{"formula": "AlN(0001), with NH2 on three in four of the top Al atoms and NH3 on the rest, carrying the product of N-H* + Ru(acac)2(CO)2 → N-Ru(acac)(CO)2* + Hacac", "case": "H2 adsorbed, A = 1.00 nm² per cell", "xc": "r2SCAN+rVV10", "remark": "not checked against measurements; the polar slab has an unscreened field; the precursor's own reaction is doubtful", "molecular adsorption energy (negative if bound) [eV]": -0.08}
{"formula": "a-HfO2 with a surface OH coverage of 6.7 per nm²", "case": "(cyclopentadienyl)indium adsorbed, A = 1.19 nm² per cell", "xc": "rev-vdW-DF2//r2SCAN+rVV10", "remark": "not checked against measurements; one patch of a glass that a learned potential made", "molecular adsorption energy (negative if bound) [eV]": -0.71}
{"formula": "clean Cu(111)", "case": "reaction Ru(PhEt)(Et-chd) → Ru(Et-chd)* + PhEt* (Ru(PhEt)(Et-chd) = (1-ethyl-1,4-cyclohexadiene)(ethylbenzene)ruthenium) at a full inhibitor layer of aniline (bound by aniline → C6H6N* + ½ H2; 5.4 per nm²), at a gas pressure of 10 Pa, in a 1.48 nm² simulation cell", "xc": "transition-state theory on r2SCAN+rVV10", "remark": "not checked against measurements; a higher saddle may lie on the way; a surface atom is drawn up, over an unknown barrier; from a constrained structure, not a true saddle; with estimated vibrations", "Arrhenius activation energy of the surface reaction starting from the adsorbed state at 250 °C [eV]": 2.82, "log10 A (s⁻¹), reaction from the adsorbed state, 250 °C": 14.0, "lg(k/s⁻¹) for the reaction starting from the adsorbed state, 250 °C": -13.1, "log10 of the reverse rate constant in s⁻¹ at 250 °C": 7.2, "log10 of the site-normalised forward rate (s⁻¹) at 250 °C, reverse step neglected": -22.6}
{"formula": "Al2O3 (amorphous, bare surface)", "case": "reaction [C6H5N]H* + Ru(EtCp)2 → [C6H5N]Ru(EtCp)* + EtCpH (Ru(EtCp)2 = bis(ethylcyclopentadienyl)ruthenium) at a full inhibitor layer of aniline (bound by aniline → C6H6N* + H*; 2.7 per nm²), A = 1.11 nm² per cell", "xc": "optB88-vdW//r2SCAN+rVV10", "remark": "not checked against measurements; one patch of a glass that a learned potential made", "adsorbed-product state energy with respect to the isolated reactants [eV]": 0.74}
{"formula": "bare TiN(100)", "case": "reaction C8H17S* + H2 → OctSH + H* at a full inhibitor layer of 1-octanethiol (bound by OctSH → C8H17S* + ½ H2; 5.6 per nm²), 1.78 nm² cell", "xc": "RPBE//r2SCAN+rVV10", "remark": "r2SCAN+rVV10 missed its lab check on layers' densities and losses", "adsorbed-product state energy with respect to the isolated reactants [eV]": 1.14, "reaction energy from the separated reactants to the separated products [eV]": -0.84, "annealed-surface reaction energy, separated reactants to separated products [eV]": -0.94, "E_des of the gaseous product [eV]": -1.98}
{"formula": "bare W(110)", "case": "reaction TaCl5 → TaCl4* + Cl* at a full inhibitor layer of butanethiol (bound by BuSH → C4H9S* + ½ H2; 6.1 per nm²), 1.48 nm² cell", "xc": "rev-vdW-DF2//r2SCAN+rVV10", "remark": "not checked against measurements; a higher saddle may lie on the way; an unconfirmed saddle; the inhibitors move aside, over an unknown barrier", "ETS relative to the separated reactants [eV]": 2.42, "reaction barrier from the adsorbed state [eV]": 3.02}
{"formula": "clean Mo(110)", "case": "MoCl5 adsorbed on a full inhibitor layer of FC6H4NH2 (bound by FC6H4NH2 → C6H5NF* + ½ H2; 2.6 per nm²), less one molecule per cell,, A = 1.54 nm² per cell", "xc": "r2SCAN+rVV10", "remark": "its electronic state is in doubt", "shortest adsorbate–surface Cl–Mo distance (Cl of the adsorbate, Mo of the surface) [Å]": 2.44, "minimum adsorbate–surface Mo–Mo distance [Å]": 2.63, "precursor Mo height above the top non-hydrogen atom of the undisturbed layer [Å]": -0.8, "q_Bader of the adsorbed molecule [e]": -1.78}
{"formula": "clean Ru(0001)", "case": "reaction HfCp2Me2 → Hf(C5H5)Me2* + C5H5* (HfCp2Me2 = bis(cyclopentadienyl)dimethylhafnium) at a full inhibitor layer of bis(dimethylamino)dimethylsilane (bound by SiMe2(NMe2)2 → SiC6H17N2* + ½ H2; 1.9 per nm²), less one molecule per cell,, at a gas pressure of 10 Pa, in a 1.57 nm² simulation cell", "xc": "transition-state theory on rev-vdW-DF2//r2SCAN+rVV10", "remark": "not checked against measurements; a product has no bond to the surface, and might desorb; an unconfirmed saddle; the product can fall back, so it assumes a further step that takes 1 s; with estimated vibrations", "lg(r_net / s⁻¹) per site, competing pathways excluded, T = 150 °C": -12.4, "lg(r_net / s⁻¹) per site, competing pathways excluded, T = 250 °C": -12.0, "lg(r_net / s⁻¹) per site, competing pathways excluded, T = 350 °C": -12.4}
{"formula": "SiO2 (amorphous, 4.1 surface F per nm²)", "case": "reaction F* + MoOCl4 → MoOFCl4* (bound by one of its O in the place of that F), A = 1.45 nm² per cell", "xc": "r2SCAN+rVV10", "remark": "one patch of a glass that a learned potential made; the slab has a lower form", "Bader net atomic charge of the reacting Si at the saddle point [e]": 3.37, "Bader net atomic charge of the reacting F at the saddle point [e]": -0.83, "Bader net atomic charge of the reacting Mo at the saddle point [e]": 2.43, "Bader net atomic charge of the reacting O at the saddle point [e]": -0.92}
{"formula": "hydroxylated h-La2O3(0001) with 10.0 OH nm⁻²", "case": "tetrakis(dimethylamido)hafnium adsorbed on a full inhibitor layer of aniline (bound by aniline + OH* → C6H6N* + H2O; 3.3 per nm²), less one molecule per cell,, at a gas pressure of 10 Pa, in a 1.20 nm² simulation cell", "xc": "transition-state theory on HSE06-D3(BJ)//r2SCAN+rVV10", "remark": "not checked against measurements; the slab has a lower form; the surface has many forms, and lower ones may exist; with estimated vibrations", "log10 θ_mol,eq (fractional, non-reactive) at 250 °C": -6.2}
{"formula": "amorphous MoO3 with 4.1 × 10¹⁴ OH/cm² (model of Mo native oxide)", "case": "reaction [C2H3O2]* + MoCl5 → Cl* + [C2H3O2]MoCl4* at a full inhibitor layer of acetic acid (bound by AcOH + OH* → C2H3O2* + H2O; 4.1 per nm²), less one molecule per cell,, A = 1.46 nm² per cell", "xc": "HSE06-D3(BJ)//r2SCAN+rVV10", "remark": "not checked against measurements; an unconfirmed saddle; one patch of a glass that a learned potential made; the reference layer relaxed to a lower form", "reaction barrier from the adsorbed state [eV]": 1.07}
{"formula": "w-CoO(0001) with a bridging OH density of 5.7 × 10¹⁴ cm⁻² (Co native oxide model)", "case": "reaction Ru(EtCp)2 → C14H17Ru* + H* (by C-H scission, and then H2O leaves to the gas; Ru(EtCp)2 = bis(ethylcyclopentadienyl)ruthenium) at a full inhibitor layer of (dimethylamino)trimethylsilane (bound by SiMe3(NMe2) + H* → SiC3H9* + C2H7N; 2.8 per nm²), less one molecule per cell,, A = 1.40 nm² per cell", "xc": "optB88-vdW//r2SCAN+rVV10", "remark": "not checked against measurements; this method nearly closes the oxide's gap", "ETS relative to the separated reactants [eV]": -0.29, "reaction barrier from the adsorbed state [eV]": 0.89, "inhibitor-induced shift in transition-state energy (inhibited minus uninhibited surface, each at its best site) [eV]": -0.26, "adsorbed-product state energy with respect to the isolated reactants [eV]": -0.47, "reaction energy from the separated reactants to the separated products [eV]": 0.10}
{"formula": "amorphous Si3N4 with 4.3 NH2 and 4.3 NH per nm², carrying the product of N-H* + Ru(dmpd)2 → N-Ru(dmpd)* + Hdmpd", "case": "H2 adsorbed, at a gas pressure of 10 Pa, in a 1.16 nm² simulation cell", "xc": "transition-state theory on r2SCAN+rVV10", "remark": "not checked against measurements; one patch of a glass that a learned potential made; the precursor's own reaction is doubtful; the slab has a lower form", "log10 θ_mol,eq (fractional, non-reactive) at 250 °C": -9.7}
{"formula": "W-terminated WC(0001), bare", "case": "reaction Ru(tmm)(CO)3 → C7H5O3Ru* + H* (by C-H scission; Ru(tmm)(CO)3 = tricarbonyl(trimethylenemethane)ruthenium) at a full inhibitor layer of aniline (bound by aniline → C6H6N* + ½ H2; 3.4 per nm²), less one molecule per cell,, A = 0.88 nm² per cell", "xc": "r2SCAN+rVV10", "remark": "the layer has a lower form", "C–H distance of the forming or breaking bond in the activated complex [Å]": 1.60, "H–W distance of the forming or breaking bond in the activated complex [Å]": 1.78, "C–W distance of the forming or breaking bond in the activated complex [Å]": 2.50}